Calculated properties

clean (111) facet of Cu, tetrakis(dimethylamido)hafnium adsorbed on a full inhibitor layer of octylphosphonic acid (bound by OctPO3H2 → PC8H18O3* + ½ H2; 5.4 per nm²), less one molecule per cell,, 10 Pa gas pressure, 1.48 nm² cell by transition-state theory on rev-vdW-DF2//r²SCAN+rVV10 (remark: not checked against measurements; the reference layer relaxed to a lower form; with estimated vibrations) → log10 of the equilibrium fractional coverage by the intact molecule, ignoring reactions (250 °C) -11.9
wurtzite CoO(0001) with 5.7 bridging OH per nm² (a model of native cobalt oxide), MoO2Cl2 adsorbed on a full inhibitor layer of aniline (bound by aniline + OH* → C6H6N* + H2O; 3.6 per nm²), 10 Pa gas pressure, 1.40 nm² cell by transition-state theory on HSE06-D3(BJ)//r²SCAN+rVV10 (remark: not checked against measurements; with estimated vibrations) → log10 of the equilibrium fractional coverage by the intact molecule, ignoring reactions (400 °C) -0.1